Within HSE06 + spin-orbit coupling, CdO [R3m, No. 160] is found to have an intrinsic a-axis thermopower at 600 K of -701 μV K⁻¹, an intrinsic a-axis thermopower at 900 K of -460 μV K⁻¹, a Seebeck coefficient along c at zero doping and T = 600 K of -762 μV K⁻¹ and a Seebeck coefficient along c at zero doping and T = 900 K of -504 μV K⁻¹.
Within HSE06 + spin-orbit coupling, HgCdTeS [R3m] is found to have an intrinsic a-axis thermopower at 300 K of 4 μV K⁻¹, an intrinsic a-axis thermopower at 600 K of 12 μV K⁻¹ and a Seebeck coefficient along c at zero doping and T = 300 K of -141 μV K⁻¹.
BaSn2O3 [C2/c, No. 15] was studied in r²SCAN + spin-orbit coupling, where its intrinsic Seebeck coefficient at 600 K equals -103 μV K⁻¹.
Within HSE06 + spin-orbit coupling, NbSiSb [P4/nmm, No. 129] is found to have a Seebeck coefficient along c at zero doping and T = 600 K of -9 μV K⁻¹.
Sc2Se3 [C2/m, No. 12] was studied in HSE06 + spin-orbit coupling, where its intrinsic Seebeck coefficient at 600 K equals -98 μV K⁻¹.
Sb2Se2S [R-3m] was studied in r²SCAN + spin-orbit coupling (remark: The undoped crystal's own electrons and holes change the coefficient by 10 μV/K or more up to 10¹⁸ per cm³ at 300 K, up to 10¹⁹ at 600 K and up to 10²⁰ at 900 K, and the second set's often at heavier doping and lower temperature too. Those values hang on the gap, and on giving electrons and holes the same relaxation time. r2SCAN usually makes a gap too narrow. HSE06 gives these bands a gap of 0.18 eV), where its intrinsic a-axis thermopower at 600 K equals -26 μV K⁻¹ and its intrinsic a-axis thermopower at 900 K equals -9 μV K⁻¹.
Within r²SCAN + spin-orbit coupling, La4As2O4S5 [P1, No. 1] is found to have an intrinsic Seebeck coefficient at 900 K of -128 μV K⁻¹.
Within r²SCAN + spin-orbit coupling, alpha-BaAl2Ge2 (remark: The undoped crystal's own electrons and holes change the coefficient by 10 μV/K or more up to 10²⁰ per cm³ at 300 K, up to 10²⁰ at 600 K and up to 10²⁰ at 900 K, and the second set's often at heavier doping and lower temperature too. Those values, of which some even have their sign reversed, hang on the overlap, and on giving electrons and holes the same relaxation time. r2SCAN can close a real gap. HSE06 gives these bands no gap) is found to have a thermoelectric power of the undoped crystal parallel to the b axis at 300 K of -16 μV K⁻¹.
Within HSE06 + spin-orbit coupling, PtO [P42/mmc] is found to have an intrinsic Seebeck coefficient at 600 K of 253 μV K⁻¹ and an intrinsic Seebeck coefficient at 900 K of 121 μV K⁻¹.
Within r²SCAN + spin-orbit coupling, La3AsS6 [Cmc21, No. 36] is found to have an intrinsic Seebeck coefficient at 900 K of 159 μV K⁻¹.
AgHgSbSe2 [P21/m, No. 11] was studied in r²SCAN + spin-orbit coupling (remark: The undoped crystal's own electrons and holes change the coefficient by 10 μV/K or more up to 10¹⁸ per cm³ at 300 K, up to 10¹⁹ at 600 K and up to 10²⁰ at 900 K, and the second set's often at heavier doping and lower temperature too. Those values, of which some even have their sign reversed, hang on the gap, and on giving electrons and holes the same relaxation time. r2SCAN usually makes a gap too narrow. HSE06 gives these bands a gap of 0.33 eV), where its intrinsic Seebeck coefficient at 300 K equals -58 μV K⁻¹.
Within HSE06 + spin-orbit coupling, TiRuRhGa [F-43m] is found to have an intrinsic Seebeck coefficient at 300 K of 7 μV K⁻¹, an intrinsic Seebeck coefficient at 600 K of 11 μV K⁻¹ and an intrinsic Seebeck coefficient at 900 K of 19 μV K⁻¹.